Computed values

crystal	space group	system	theory	remark	result
Ru(hcp)(0001) / a-RuO<sub>2</sub>, about 7 Å, melt-quenched / Ru(hcp)(0001)	-	the lowest in energy of 3 small samples, listed from the bottom up, close-packed rows parallel	PBEsol + Landauer transport	the same calculation in r2SCAN missed its lab check on sharp joins of pure metals; a learned potential made the glass; the film has reacted with the leads; its magnetic state is unsure	spin-up specific resistance 4.75 fΩ m²; spin-down specific resistance 4.71 fΩ m²
reactant adduct in the vapor-phase protolysis step AlF<sub>3</sub> + HI → AlF<sub>2</sub>I + HF	-	singlet	ωB97X-D3(BJ)	-	H–F distance (bond formed in the reaction) 3.56 Å; MBO(H–F) for the bond formed during the reaction 0.00
decomposition of surface-bound RuO<sub>4</sub> to surface-bound RuO<sub>3</sub> and O on Ru(0001) already carrying 9.8 O adatoms per nm²	-	1.02 nm² cell	harmonic transition-state theory on optB88-vdW//rev-vdW-DF2	the same calculation in rev-vdW-DF2 missed its lab check on clean surfaces' barriers; the saddle has no imaginary mode on a rigid slab; the layer rearranges into a higher form than its reference, and a lower one may exist	log10 k<sub>fwd</sub> (s⁻¹) at 200 °C 10.4; log10 k<sub>fwd</sub> (s⁻¹) at 300 °C 10.8; log10 k<sub>fwd</sub> (s⁻¹) at 400 °C 11.0; log10 of the reverse rate constant in s⁻¹ at 300 °C, per site at unit coverages 3.0; common logarithm of the reaction probability per surface collision from the gas phase at 300 °C, layer blocking not included 0.0
Ta on B's site in free-standing monolayer h-BN	-	-	hybrid DFT (HSE06)	the conduction band edge is a weakly bound state; such values missed their lab check	(2+/+) level's depth below the conduction band minimum 7.02 eV; (+/0) level's depth below the conduction band minimum 3.27 eV; (0/−) level's depth below the conduction band minimum 0.59 eV
clean Ir(111) surface	-	surface Ir atom (bonded to 9 Ir, and to Cl and Al of the adsorbate; 0.1 Å above the adsorbate-free surface's top heavy atom) beside intact adsorbed AlMeCl2, coverage 0.98 per nm²	r²SCAN on r²SCAN+rVV10 geometries	-	ground-state Bader charge of Ir 0.03 e; final-state Bader charge of Ir, including the core-hole charge -0.12 e
low-density amorphous structure of InGaZnO<sub>4</sub> at 5.53 grams per cubic centimetre	-	Zn atom (bonded to 4 O; 2.66 Å from the defect) at interstitial H (charge +1; as a hydroxyl; nearest metals In at 2.5 Å, Zn at 2.6 Å, In at 2.6 Å, Zn at 2.7 Å and Ga at 2.9 Å)	HSE06 on r²SCAN geometries	such values missed their lab check; a learned potential made the glass; includes a lasting rearrangement of the glass	QCC C_Q for Zn-67 -38.6 MHz
CH<sub>3</sub>NCH<sub>2</sub>CHN(CH<sub>2</sub>)CH<sub>3</sub>(a) → CH<sub>3</sub>N(CH<sub>2</sub>)CHCHNCH<sub>3</sub>(a) + H(a) on CoSi(100)-Co/Si	-	-	harmonic transition-state theory on RPBE//rev-vdW-DF2	-	log10 k<sub>fwd</sub> (s⁻¹) at 200 °C 2.5; log10 k<sub>fwd</sub> (s⁻¹) at 300 °C 4.5; log10 k<sub>fwd</sub> (s⁻¹) at 400 °C 5.8; log10 of the reverse rate constant in s⁻¹ at 300 °C, per site at unit coverages 2.0
LuAu<sub>3</sub>	Pmmn, orthorhombic	r2SCAN structure, axes a < c < b	HSE06 + Boltzmann transport with a constant relaxation time	the same calculation in r2SCAN missed its lab check on Hall coefficients for a constant mean free path; the mean Hall coefficient's sign depends on the scattering that is assumed	low-field ordinary Hall constant at 295 K for a field applied along the a direction (positive if hole-like) -2.49 ×10⁻¹⁰ m³/C; ordinary R<sub>H</sub> (B ∥ b, B → 0, 295 K) -2.80 ×10⁻¹⁰ m³/C; ordinary weak-field Hall coefficient at 295 K with the field along the c axis (negative for electron-like carriers) 0.177 ×10⁻¹⁰ m³/C; ordinary ⟨R<sub>H</sub>⟩ (295 K, B → 0, orientation average) -1.70 ×10⁻¹⁰ m³/C